Q: What does PBEsol on HSE06 geometries give for a vacancy–Al defect pair (V(Zn)–Al(Ga)) in InGaZnO4 (P2/m) (Ga and Zn ordered in rows, charge -1, spin 1/2, about C1 symmetry, nucleus: Zn with 4 O at 1.97 to 1.99 Å, 1.99 Å from the atom with the most spin) (remark: this charge is never the stable one; the isotropic part lacks core polarization)?
A: The ⁶⁷Zn isotropic hyperfine interaction A_iso is -14.4 MHz and the axial hyperfine parameter b(⁶⁷Zn) (where A∥ = a + 2b) is -1.70 MHz.

Task: estimate the HSE06 result for Ni replacing Zn in ZnO (charge +1, spin 3/2, about C3v symmetry, nucleus: Zn with 4 O at 1.95 to 2.03 Å, 3.25 Å from the atom with the most spin, mean of 6 alike) (remark: the isotropic part lacks core polarization).
Answer: ⁶⁷Zn isotropic hyperfine interaction A_iso -0.88 MHz and axial hyperfine parameter b(⁶⁷Zn) (where A∥ = a + 2b) 0.24 MHz